Simulation summary

* S2Se2SnZn3, isolated sheet: GLLB-SC calculated band gap 1.21 eV
* half-Heusler hafnium nickel tin (space group F-43m): PBEsol calculated band gap 0.39 eV; vs experimental value: band gap = 0.22 eV (half-Heusler, approximate, undoped)
* quartz (silicon dioxide) (space group P3_221), (0001) biaxial strain, ε = -0.5%: HSE06@PBE calculated band gap 7.83 eV; vs experimental value: unstrained SiO2 (quartz, P3121): band gap = 9.0 eV (approximate)
* As2Se3 (arsenic(III) selenide), isolated sheet, both in-plane lattice constants changed by +1.6%: r²SCAN (remark: doubtful: it relaxed to a cell whose proportions differ from the given one's by over 8%) calculated band gap 2.20 eV
* HfZrPtAl (space group F-43m): r²SCAN calculated band gap 0.00 eV
* monoclinic Lu2O7Pb2 (space group C2/m): PBE calculated band gap 0.91 eV
* tetragonal F6MgPb (space group P4/mmm): PBE+D3(BJ) calculated band gap 0.00 eV
* zinc-blende AlP (space group F-43m): GW (G0W0 from PBE) calculated band gap 2.31 eV; vs experimental value: band gap = 2.45 eV (zincblende, 298 K, indirect)
* Y2InGaO6 (space group P-6m2): PBE calculated band gap 2.17 eV
* monoclinic MoPt4Si6Ta (space group Pm): PBE calculated band gap 0.00 eV
* trigonal Bi3GeSbTe7 (space group P3m1): optB86b-vdW calculated band gap 0.32 eV
* B-type scandium(III) oxide (space group C2/m), +4.5% strain along the [001] axis, no transverse cell relaxation: PBEsol calculated band gap 3.42 eV; vs experimental value: unstrained Sc2O3 (Ia-3): band gap = 6.0 eV (approximate)
* orthorhombic O4TaTi (space group Pmn2_1), (100) biaxial strain, ε = +1%: PBE calculated band gap 0.00 eV
* HfNi2Sb (space group P63/mmc): r²SCAN calculated band gap 0.00 eV
* monoclinic Al2LiNaO4 (space group C2/m), sheared by +3.6% between the [001] and [010] axes: HSE06@PBE calculated band gap 7.37 eV
* Al2O3 (space group Pnnm), at 4 GPa: GW (G0W0 from PBEsol) calculated band gap 6.22 eV; vs experimental value: Al2O3 (phase not stated) at ambient pressure: band gap = 8.7 eV (approximate value)
* tetragonal HfO5W (space group I4mm): r²SCAN calculated band gap 1.84 eV
* orthorhombic Mo2Si4TiZr (space group Pmm2): PBEsol calculated band gap 0.00 eV
* rhombohedral AgCu3O2 (space group R-3m): LDA calculated band gap 0.78 eV
* MoSSe, sheet, +1.2% uniaxial strain along a shortest lattice vector: HSE06 calculated band gap 1.97 eV
* perovskite-type rubidium niobate (space group Amm2): GW (G0W0 from PBE) calculated band gap 3.50 eV
* B2 PtTi (space group Pm-3m), at p = 6 GPa: PBEsol calculated band gap 0.00 eV
* CdCl4Mg, isolated sheet: PBE calculated band gap 4.14 eV
* Nb (space group Im-3m), at 4 GPa: SCAN calculated band gap 0.00 eV; vs experimental value: Nb (Im-3m) at ambient pressure: band gap = 0 eV (a metal, no gap)